Within rVV10, Mo2SSeTe2 (Pm, #6) (on the lattice of Ti2SSeTe2) is found to have a lowest optical-branch frequency at the BZ center (negative for an imaginary mode) of 91.89 cm^-1.

BaAu2 (P6/mmm) was studied in HSEsol, where its lowest optical-branch frequency at the BZ center (negative for an imaginary mode) equals 51.69 cm^-1.

Within DFT-PBEsol, Ni5Al3 (Cmmm) (+1% biaxial strain in the (010) plane) is found to have a lowest optical-branch frequency at the BZ center (negative for an imaginary mode) of 121.2 cm^-1.

Within DFT-r2SCAN, ordered Cs0.5K0.5Br (R-3m, #166) is found to have a lowest optical-branch frequency at the BZ center (negative for an imaginary mode) of 61.16 cm^-1.